DFT results

TiRaO3 (space group P4mm, no. 99)
functional: r2SCANh
computed least direct gap: 3.65 eV
density: 7.74 g/cm³
energy above competing phases: -11 meV/atom

inverse spinel Mn2NiO4 (space group Imma, no. 74)
functional: r2SCAN+U
computed least direct gap: 0.94 eV

PbPdF6 (space group R-3)
functional: HSE06 hybrid DFT
computed least direct gap: 3.77 eV

OsCuBa2O6 (space group I4/mmm, no. 139)
functional: r2SCANh
computed least direct gap: 0.75 eV
density: 7.85 g/cm³

AlSeBr (space group Pnma, no. 62)
functional: HSE06+D3
computed least direct gap: 4.00 eV
density: 3.84 g/cm³
energy above competing phases: 4 meV/atom
measured: AlSeBr (monoclinic, P21/m): density 2.98 g/cm³

Mg3Ca3Sb4 (space group R-3m, no. 166)
functional: HSE06 hybrid DFT
computed least direct gap: 1.45 eV

tetragonal AuCsCl3 perovskite
functional: HSE06 hybrid DFT
computed least direct gap: 1.03 eV

CuHS (space group P2_13, no. 198)
functional: HSE06 hybrid DFT
computed least direct gap: 3.36 eV

PdK2Se2 (space group Immm, no. 71)
functional: HSE06 hybrid DFT
computed least direct gap: 2.36 eV
density: 4.16 g/cm³
energy above competing phases: -43 meV/atom

PbSiO3 (space group Pm-3m)
functional: HSE06 hybrid DFT
computed least direct gap: 4.26 eV

Nowotny–Juza MgLiAs
functional: HSE06 hybrid DFT
computed least direct gap: 2.49 eV

ZrTl2F6 (space group P-3m1, no. 164)
functional: HSE06 hybrid DFT
computed least direct gap: 6.28 eV

NaGe2MoO6 (space group P-1, no. 2)
functional: r2SCAN meta-GGA
computed least direct gap: 1.62 eV

Rb5S2Cl (space group P21/c)
functional: HSE06 hybrid DFT
computed least direct gap: 2.86 eV

ZnK2SiO4 (space group I-4, no. 82)
functional: r2SCANh
computed least direct gap: 5.54 eV
density: 3.42 g/cm³
energy above competing phases: -26 meV/atom

LaICl2 (space group Cmcm, no. 63)
functional: HSE06 hybrid DFT
computed least direct gap: 3.78 eV